Calculated properties

LaPdZnGe2 (I-4m2), +1% biaxial strain in the (110) plane by DFT-r2SCAN => strain normal to the (110) plane -0.894 %
Al₄Fe₅Si (#123), -3% biaxial strain in the (110) plane by DFT-PBEsol => strain normal to the (110) plane 1.760 %